DFT results

Crystal; Space group; System; Theory; Result
InZnCd2MgLiS6; P2/m, #10; (001) slab; HSE06, as a correction to r2SCAN+rVV10; "HSE06 ionisation potential (IP) for the lowest-energy facet 7.30 eV; EA (HSE06) 4.67 eV"
Ag8Cu8AuAl15S32; P-4; -; r2SCANh; calculated bandgap energy 0.00 eV